rhombohedral Al<sub>2</sub>CoFe<sub>4</sub> (R-3m)
functional: SevenNet-0 (machine-learned potential)
volume: 11.7 Å³/atom

tetragonal CuNi<sub>8</sub> (I4/mmm)
functional: SevenNet-l3i5 (machine-learned potential)
volume: 10.9 Å³/atom